DFT results

With PBEsol, we obtain for CdCu2SiSe4 (Pmn21) a density of 5.504 g/cm^3, an average distance from each atom to its closest neighbor of 2.366 Å, a unit cell dimension a of 7.976 Å, a unit-cell edge length b of 6.763 Å, a c-axis length of 6.527 Å and an average nearest-neighbor distance around Cd (CN = 4) of 2.650 Å.

Calculations on an atomically thin sheet of ordered Mg0.5Zn0.5Br2 (P2/m) (2 layers) with PBE+D4 yield a CBM depth below vacuum of 3.65 eV.

With HSE06@PBE, we obtain for CsKH2F4(100) (I422) (8.9 Å film) (remark: doubtful: the cells may differ in a second way, such as a distortion that only some of them made, so their differences needn't come from the stated change) a VBM depth below vacuum of 9.29 eV.

Calculations on a sheet of Mo2Te3S (Cm) (1 layer) with vdW-DF-C09 (remark: doubtful) yield a VBM depth below vacuum of 5.33 eV.

Calculations on the (001) surface of RuRh (C2/m) (4.1 Å film) with PBEsol yield a work function φ of 5.11 eV.

Calculations on the point defect Pd_Co in CaF2-type cobalt disilicide (1 in 8) with PET-OMat-S (machine-learned potential) yield a substitutional energy of 0.56 eV.

Calculations on ScBC(11-20) (P6_3/mmc) (4.4 Å film) with PBEsol yield a computed band gap of 0.00 eV.

Calculations on the point defect Sc_Y[0] in ScYO3 (R3c) (30-atom cell) with PBEsol yield a computed maximum bandgap in the neighbourhood of the Fermi energy of 4.279 eV and a computed energy of the lowest unoccupied state relative to the highest occupied state of 4.279 eV. As measured, ScYO3 (phase not stated) has a band gap of 5.8 eV (film, co-sputtered on Ge).

With LAK, we obtain for W3MoGeSi7 (Pmm2) an average DOS within approximately ±0.4 eV of the Fermi level of 0.097 states/eV per atom.

Calculations on the point defect Vac_Si[0] in WSiC2 (P6_3mc) (32-atom cell, from the pure elements) with LAK (remark: doubtful: it includes the strain energy of another functional's geometry) yield a formation enthalpy of 3.64 eV.

With PBE0@PBE, we obtain for wurtzite AlSb (P63mc) a computed smallest direct gap of 2.210 eV. Experimentally, AlSb (sphalerite, F-43m) has a smallest direct gap of 2.38 eV.

Calculations on Li4Ti2SiGeO10 (P-4m2) with r2SCAN (remark: doubtful: it includes the strain energy of another functional's geometry) yield a formation energy of -2.75 eV atom⁻¹.